Simulation summary

1. a-InGaZnO<sub>4</sub> with OH coverage of 6.9 nm⁻², surface Zn atom (bonded to 4 O; 3.5 Å below the adsorbate-free surface's top heavy atom; one of 2 alike) beside reacted AlEt3 (split into C4H10Al (on O) and C2H5 (on Ga)), 0.86 nm⁻² coverage: r²SCAN on r²SCAN+rVV10 geometries (remark: one small patch, and a learned potential made the glass; the surface is metastable, as it has a lower form; other products may be lower) Q<sub>Bader</sub> of Zn (ground state) 1.31 e, Zn Bader charge (core-hole state, incl. hole charge) 1.91 e, full span of initial-state Zn 2p3/2 XPS shifts within the set of like atoms (highest − lowest) 0.33 eV